First-principles data

Task: estimate the DFT-HSE06 result for a Cu-on-Ag substitution in Al3Ag2Sr (P6/mmm, #191) (1 out of 12).
Answer: DOS within ~0.4 eV of E_F 0.236 states/eV per atom

Q: What does DFT-HSE06 give for AlNb9B17 (C2/m, #12) (far configuration)?
A: The DOS within ~0.4 eV of E_F is 0.292 states/eV per atom.

Q: What does r²SCAN+SOC give for ordered W0.5Mo0.5O2 (C2/m, #12)?
A: The DOS within ~0.4 eV of E_F is 0.203 states/eV per atom.

Task: estimate the TASK result for ordered Zr0.375Ti0.625N (R-3m, #166).
Answer: DOS within ~0.4 eV of E_F 0.370 states/eV per atom

Q: What does r²SCAN+SOC give for a neutral Al-on-Pt antisite in Al5CuPtSr (Imm2, #44) (32-atom simulation cell)?
A: The DOS within ~0.4 eV of E_F is 0.256 states/eV per atom.

Task: estimate the r²SCAN+SOC result for Sn substituting for As in Ca2ZnNAs (P4/mmm) (1 in 6).
Answer: DOS within ~0.4 eV of E_F 0.120 states/eV per atom

Q: What does HSE03 give for Ge substituting for Si in B20 NiSi (P213) (1 in 16)?
A: The DOS within ~0.4 eV of E_F is 0.272 states/eV per atom.

Task: estimate the optPBE-vdW result for La2Ru2CGe2 (C2/m).
Answer: DOS within ~0.4 eV of E_F 0.530 states/eV per atom

Task: estimate the DFT-HSE06 result for a neutral Pt-on-Sn antisite in SnPtTa6 (Pm-3, #200) (32-atom simulation cell).
Answer: DOS within ~0.4 eV of E_F 0.736 states/eV per atom

Q: What does DFT (LDA) give for a Zn-on-Mg substitution (10-fold site) in ScMg12 (I4/mmm, #139) (doped with 8.33% zinc)?
A: The DOS within ~0.4 eV of E_F is 0.473 states/eV per atom.

Q: What does DFT-r2SCAN give for Sr4Pt2Pd (R-3m)?
A: The DOS within ~0.4 eV of E_F is 0.306 states/eV per atom, the Voigt–Reuss–Hill shear modulus is 20.40 GPa, the E_VRH is 53.16 GPa, the elastic constant C11 is 71.19 GPa, the elastic constant C12 is 31.02 GPa and the elastic constant C13 is 34.00 GPa.

Task: estimate the r²SCAN+SOC result for a neutral C vacancy (site 6 of 6) in W3MoSi2C6 (P3m1) (48-atom cell).
Answer: DOS within ~0.4 eV of E_F 0.419 states/eV per atom

Q: What does SOGGA give for RuLaGeSi2 (I4mm, #107)?
A: The DOS within ~0.4 eV of E_F is 0.377 states/eV per atom.

Task: estimate the DFT-r2SCAN result for Cu9YMg2 (C2/m, #12).
Answer: DOS within ~0.4 eV of E_F 0.406 states/eV per atom

Q: What does BEEF-vdW give for Ti5Ge3 (Fmmm)?
A: The DOS within ~0.4 eV of E_F is 1.070 states/eV per atom.

Task: estimate the DFT-PBEsol result for LaIrPdAs2 (P4/nmm).
Answer: DOS within ~0.4 eV of E_F 0.444 states/eV per atom

Task: estimate the r²SCAN+SOC result for PdSrBa2 (Immm, #71).
Answer: DOS within ~0.4 eV of E_F 0.747 states/eV per atom

Q: What does DFT (LDA) give for a neutral Cu-site vacancy (site 1 of 5) in Cu10HfY (Pmmm, #47) (24-atom simulation cell)?
A: The DOS within ~0.4 eV of E_F is 0.575 states/eV per atom.

Task: estimate the DFT-HSE06 result for SnZr4 (Imma, #74).
Answer: DOS within ~0.4 eV of E_F 0.829 states/eV per atom, Voigt–Reuss–Hill shear modulus 45.11 GPa, E_VRH 118.3 GPa and Voigt-Reuss-Hill Poisson ratio ν_VRH 0.311

Task: estimate the DFT-PBEsol result for PtPdTc2O8 (P-1, #2).
Answer: DOS within ~0.4 eV of E_F 0.587 states/eV per atom and formation energy referenced to the P21/c phases of TcPdO4 and TcPtO4 -2.477 meV/atom

Task: estimate the MS0 result for Ba3SrAs (R-3m).
Answer: DOS within ~0.4 eV of E_F 0.922 states/eV per atom

Q: What does DFT-PBEsol give for BiAg4Sr2Sb3 (P-4m2, #115)?
A: The DOS within ~0.4 eV of E_F is 0.260 states/eV per atom.

Task: estimate the DFT-HSE06 result for a Cu-on-Os substitution in OsPuB4 (Cmmm, #65) (1 out of 4) (remark: not the ground state).
Answer: DOS within ~0.4 eV of E_F 0.136 states/eV per atom, spin polarisation near the Fermi level 35.01 %, total magnetic moment per cell 18.94 μ_B and largest local magnetic moment (spin contribution) 4.387 μ_B

Q: What does DFT-HSE06 give for a C-on-N substitution (site 1 of 3) in V2Ta3N5 (P-6m2, #187) (1 out of 20)?
A: The DOS within ~0.4 eV of E_F is 0.149 states/eV per atom.